Simulation summary

[GGA-PBEsol] Ge2ZrSiO6 [P4/mmm]: average electron effective mass = 0.22 m_e
[SevenNet-0 (machine-learned potential)] SrPbO3 [Pm-3m]: longitudinal wave velocity of the polycrystalline aggregate = 5.017 km s⁻¹, polycrystalline transverse sound velocity = 2.866 km s⁻¹, θD from the mean sound velocity = 378.0 K
[GGA-PBEsol] HfO8SnZr2 [Pmm2, No. 25]: formation enthalpy = -3.09 eV/atom
[PW91] NbTaGe2 [Pmm2]: N(E) within ~0.2 eV of EF = 0.398 states/eV per atom, mean Fermi speed = 5.995 10⁵ m/s
[revPBE] Ni7Au [Fm-3m], on the lattice of CuNi7: net spin moment = 0.49 μB per atom
[DFT-LDA] Sn2OH2 [C2/m], +1.5% biaxial strain in the (010) plane, other dimensions held: E_strained − E_unstrained = 1.715 meV per atom, direction-averaged in-plane stress σip (positive for tension) = 1.139 GPa
[PET-OMat-S (machine-learned potential)] B2CGeZn [Pmn21, No. 31]: lowest optical phonon frequency at Γ (imaginary shown as negative) = 44.45 cm^-1
[MACE-MPA-0 (machine-learned potential)] BaO6PbZr2 [Pmm2, No. 25]: volume per atom = 15.3 Å3/atom